| Formula | Symmetry | Functional | Result | measured |
|---|---|---|---|---|
| NaCuIn₂S₄ | No. 82 | r2SCAN shifted to the HSE06 gap | theoretical optical absorption onset relative to Eg 0.09 eV; direct optical absorption onset E_onset at 10 μm⁻¹ 2.91 eV; direct-transition absorption coefficient α(589 nm) 4.6 per μm; theoretical maximum power conversion efficiency of a 0.5 μm thick solar cell from direct absorption 25.3 % | - |
| Hf₄Ni₇Ge₆ | No. 229 | DFT (r2SCAN) | cell volume per atom 14.2 A^3/atom | - |
| Cs₂GeOSeS | No. 12 | hybrid DFT (HSE06) | theoretical smallest valence-to-conduction band separation at the same k-point 3.70 eV; theoretical band gap with SOC 3.60 eV | - |
| ZrNi₄Ru | No. 216 | DFT (r2SCAN) | magnetic ordering (Curie) temperature 395 K; mean-field estimate of the ordering temperature 508 K; paramagnetic Curie temperature θp 443 K; energy width of the spin-wave spectrum 732 meV | - |
| PbHgIn₂I₄ | No. 12 | r2SCAN+rVV10 | electron band mass 0.33 m0 | - |
| Zr₂Nb₃Ge₄ | No. 14 | DFT (r2SCAN) | average Zr Bader charge 1.42 e; average Nb Bader charge 0.79 e; average Ge Bader charge -1.30 e | - |
| Ba₂Sn₃Bi₂ | No. 12 | r2SCAN+rVV10 | absorptive part of the interband relative permittivity at 3 eV 12; absorptive part of the interband relative permittivity at 5 eV 6.0 | - |
| Rb6Si2OS6 | P21/c | r2SCAN+rVV10 | mean Bader basin volume V_Bader of Rb 28.4 Å^3; mean Bader basin volume V_Bader of Si 4.9 Å^3; mean Bader basin volume V_Bader of O 16.4 Å^3; mean Bader basin volume V_Bader of S 37.7 Å^3 | - |
| BeCl₂·4H₂O | No. 14 | r2SCAN+rVV10 shifted to the HSE06 gap | static refractive index n(0) 1.54; ε∞ 2.36; refractive index at a wavelength of 589 nm 1.55; birefringence Δn at long wavelengths 0.020; Δn at 589 nm 0.021; Abbe number 60 | BeCl2(H2O)4 (phase not stated): refractive index = 1.513 (at 589 nm, middle principal value) |
| TlPdPaSe3 | Cmcm | r2SCAN+rVV10 | mh* (∥ a) 1.4 m0; m*h,∥c 3.7 m0; b-axis hole effective mass 5.6 m0 | - |
| Ca₂Zn₅Al₃ | No. 115 | DFT (r2SCAN) | mean Bader basin volume V_Bader of Ca 14.6 Å^3; mean Bader basin volume V_Bader of Zn 20.8 Å^3; mean Bader basin volume V_Bader of Al 19.9 Å^3 | - |
| LaRhZnIn₃ | No. 51 | DFT (r2SCAN) | spectral position of the reflectivity minimum 410 nm; reflectance at the dip 47 % | - |